First-principles data

crystal	system	theory	remark	result
initially bare Mo(110), after adsorbing 3.6 H per nm²	reaction H(g) → H(surface), 0.84 nm² cell	r²SCAN+rVV10	this method missed its lab check	cumulative average reaction energy up to this coverage, starting from zero -3.16 eV
bare Ru(0001)	C atom (bonded to 3 H and C) of intact adsorbed EtI, coverage 0.99 per nm²	r²SCAN on r²SCAN+rVV10 geometries	at best metastable, as a reacted form is lower	ground-state Bader charge of C -0.04 e; Bader charge on C in the core-hole state, including the charge of the hole -1.13 e; Bader electrons gained by the adsorbate upon core-hole creation (overestimates the charge transfer) 0.56
aqueous half-reaction [Mn(HO2)2(H2O2)(OH)(H2O)2] + e⁻ ⇌ [Mn(HO2)3(H2O)3]⁻	ligand, in any protonation state: peroxide	ωB97M-V/SMD//B3LYP-D4 with 12 explicit outer waters	the method's mean absolute error on like measurements is 0.19 V	standard redox potential (vs. SHE) 0.28 V
wurtzite AlN with Zn on 8.33% of the cation sites and Zr on 8.33% of the cation sites	(0001) film at -1% biaxial strain, one quasi-random Al40Zn4Zr4N48 cell	LDA	not checked against measurements	static relative permittivity εr normal to c at constant strain 9.07; clamped static relative permittivity along the c axis 11.91